| formula | symmetry | case | theory | remark | smallest gallium–nitrogen separation at maximum stress between atoms that were neighbours at zero strain [Å] | largest separation of initially neighbouring gallium and nitrogen atoms at the highest stress reached [Å] |
|---|---|---|---|---|---|---|
| gallium mononitride | #186 | wurtzite, (10-10)[0001] shear, all other stress components relaxed | r²SCAN | past the first instability in r2SCAN | 1.89 | 2.17 |